Simulation summary

[r²SCAN] Cd1 Te1, uniaxial [001] strain of +0.8%: strain energy per atom = 0.172 meV per atom, stress along the uniaxial loading direction (positive for tension) = 0.193 GPa
[GGA-PBEsol] Cu: electronic DOS in a window of about ±0.2 eV centered on the Fermi energy = 0.296 states/eV per atom, mean magnitude of the group velocity on the Fermi surface = 10.98 10⁵ m/s, GH = 58.59 GPa, isotropic Young's modulus in the Voigt–Reuss–Hill (VRH) scheme = 157.1 GPa, elastic stiffness constant C12 = 144.4 GPa, elastic stiffness constant C44 = 91.67 GPa; vs measured: shear modulus 44 GPa (approximate), Young's modulus 120 GPa (293 K, soft), C12 121.4 GPa (fcc), C44 75.7 GPa (fcc)